Calculated properties

Formula & Case & Theory & Remark & Result \\
\hline
W(NtBu)2(NMe2)2 adsorbed on hydroxylated anatase TiO2(001), with 4.7 terminal OH per nm² & coverage 0.39 per nm², intact & r2SCAN+rVV10 & the real surface's reconstruction is left out & shortest adsorbate–surface N–Ti distance 2.18 Å; shortest adsorbate–surface W–O distance 2.17 Å; largest Δr(W–N) upon adsorption 0.160 Å; largest Δr(C–N) upon adsorption 0.028 Å; largest Δr(C–H) upon adsorption -0.012 Å \\
NH$_3$ + bare TiN(111) (Ti-terminated) system & coverage 1.08 per nm², intact & RPBE & the slab's magnetism is unchecked & shortest adsorbate–surface N–Ti distance 2.31 Å \\
HNEt2 adsorbed on bare C54-TiSi2(001) & coverage 0.64 per nm², intact & rev-vdW-DF2 & the thin slab distorts; the surface is metastable, as it has a lower form & shortest adsorbate–surface N–Ti distance 2.31 Å \\
aminosilane (CH3)3Si-N(CH3)2 on an otherwise adsorbate-free Ti(0001) facet & coverage 0.84 per nm², intact & rev-vdW-DF2 & the program warned about an electronic state; at best metastable, as a reacted form is lower in r2SCAN+rVV10 & shortest adsorbate–surface N–Ti distance 2.31 Å \\